DFT results

crystal & theory & remark & result \\
\hline
Pt(100) on top of SrPd2(111), fit 4 & r²SCAN+rVV10 & - & interface separation energy 2.94 J m-2; minimum interfacial distance 2.65 Å; contact potential across the interface 2.94 eV \\
CsCl(110) on top of Ag2SeO4(011) & r²SCAN+rVV10 & - & interface separation energy 0.753 J m-2; minimum interfacial distance 2.57 Å; interface dipole potential step ΔV -1.39 eV \\
rhombohedral Al2O3(0001) on top of Y6WO12(10-11) & r²SCAN+rVV10 & - & interface separation energy 2.39 J m-2; minimum interfacial distance 1.73 Å; interface dipole potential step ΔV 1.33 eV \\
Fm-3m PbF2(111) on P21/m HfS3(001), fit 2 & r²SCAN+rVV10 & - & interface separation energy 0.327 J m-2; minimum interfacial distance 3.20 Å; interface dipole potential step ΔV 0.379 eV \\
AlF3(01-12) on top of Si2N2O(110) & r²SCAN+rVV10 & - & interface separation energy 1.44 J m-2; minimum interfacial distance 1.74 Å; interface dipole potential step ΔV 1.75 eV \\
P63/mmc Mg(0001) on P6/mmm SrPd5(0001) & r²SCAN+rVV10 & - & interface separation energy 3.80 J m-2; minimum interfacial distance 2.63 Å; contact potential across the interface -1.25 eV \\
CdTe(110) on top of Li2AgSb(110) & r²SCAN+rVV10 & - & interface separation energy 0.955 J m-2; minimum interfacial distance 2.79 Å; interface dipole potential step ΔV -0.0849 eV \\
Pt(001)/La-terminated La2SiO5(010) interface & r²SCAN+rVV10 & this method failed a lab check: a work of adhesion's change between two substrates & work of interfacial separation per unit area 1.22 J m-2; W_ad (capped at 2γ_metal) 1.22 J m-2; contact angle 121 deg \\
α-W(110) on top of TiW(110) [bcc (110)], fit 4 & r²SCAN+rVV10 & - & interface separation energy 6.18 J m-2; minimum interfacial distance 2.68 Å; contact potential across the interface 0.347 eV \\
SrF2(110) on top of GaAs(110) & r²SCAN+rVV10 & - & interface separation energy 0.652 J m-2; minimum interfacial distance 2.03 Å; interface dipole potential step ΔV -2.79 eV \\
PdCoO2(0001) on top of NbO(100), fit 4 & r²SCAN+rVV10 & - & interface separation energy 5.18 J m-2; minimum interfacial distance 2.25 Å; contact potential across the interface 0.997 eV \\
MoTe2 in bilayer form & r²SCAN+rVV10 & this method failed a lab check: work of separation & separation work 0.359 J m-2 \\
NaBr(110) on top of Bi12SiO20(110) & r²SCAN+rVV10 & - & interface separation energy 0.462 J m-2; minimum interfacial distance 2.26 Å; interface dipole potential step ΔV 0.641 eV \\
Fm-3m VN(100) on Fm-3m CoSi2(110) & r²SCAN+rVV10 & - & interface separation energy 1.71 J m-2; minimum interfacial distance 1.85 Å; contact potential across the interface -1.23 eV \\
Ni(111) on top of YCu5(0001) & r²SCAN+rVV10 & - & interface separation energy 3.92 J m-2; minimum interfacial distance 2.46 Å; contact potential across the interface 0.761 eV \\
ScAlCO(01-12) on top of SnO2(110) & r²SCAN+rVV10 & - & interface separation energy 1.48 J m-2; minimum interfacial distance 1.78 Å; interface dipole potential step ΔV -2.18 eV \\